{"compound": "SnSiO4", "space_group": "P-421m", "method": "HSE06@PBE", "calculated band gap [eV]": 3.6}
{"compound": "CaCdSn", "space_group": "P31m, No. 157", "system": "neutral tin-site vacancy (next to 6 Ca and 3 Cd), 27 atoms per supercell, pure elements as reference", "method": "GGA-PBE", "remark": "doubtful: it includes the strain energy of another functional's geometry", "defect formation energy [eV]": 1.1}